Computed values

- LiTiF5 (C2/c), Ta_Ti defect, at the defect's most favorable μ limit: r2SCAN with HSE06 band edges (remark: further charges may be stable) defect formation energy at mid-gap -1.02 eV
- Ca2CuGe2 (C2/m), (20-1)-oriented surface, terminated by Ca over CaGe: r2SCAN work function Φ 2.74 eV
- (Co0.25Fe0.75)2MnAl (Fm-3m), substitutionally disordered alloy: r2SCAN (remark: The cell didn't keep the structure that is given, since it was strained by 9%, so its values are those of a distorted form) E_mix 24.8 meV per atom, regular-solution coefficient of the mixing energy 0.264 eV per shared site, net magnetic spin moment μ_spin 1.84 μ_B/atom, volumetric mass density 6.50 g/cm^3, volume expansion relative to Vegard's rule 1.7 %
- zinc-blende GaP (F-43m), S on P's site next to S on P's site: HSE06 (remark: the host may rearrange around S_P–S_P(0)) μ_spin(q = 0) 0 Bohr magnetons
- CrSnO4 (P21/c), (010)-oriented surface, terminated by O over O and CrSn, from the bulk band edges: HSE06 E_vac − E_CBM 5.76 eV
- thiospinel NiRh2S4, (110)-oriented surface, terminated by RhS2 over NiRhS2 and, on the other side, terminated by NiRhS2 over RhS2: r2SCAN average surface energy 1.05 J m-2, average isotropic surface stress (positive = tensile) 0.5 N/m
- Ba3SrCa2Te6 (C2/m), (512)-oriented surface, terminated by BaCaTe2 (out of Ba3SrCa2Te6) over Ba3SrCa2Te6, from the bulk band edges: HSE06 ionization potential 4.75 eV
- Ca3InN3 (Cmcm), (001)-oriented surface, terminated by Ca3InN3 over Ca3InN3: r2SCAN E_surf 0.68 J m-2